DFT results

| Compound | Space group | Functional | Mass per unit volume [g/cc] | Cohesive energy Ec [eV per atom] | D(EF) [per eV per atom] |
|---|---|---|---|---|---|
| CsIr2GeSi | I4mm | r2SCAN | 8.33 | 5.11 | 0.51 |
| MoP₄ | C2/c | r2SCAN | 4.49 | 4.23 | 0.06 |